orthorhombic Mg3Ti3In2 (space group No. 38) was studied in LDA (remark: doubtful: it includes the strain energy of another functional's geometry), where its formation energy equals -0.1 eV per atom.
monoclinic Cd3Zn3Se2Te4 (space group No. 8) was studied in PBEsol, where its formation energy equals -0.4 eV per atom.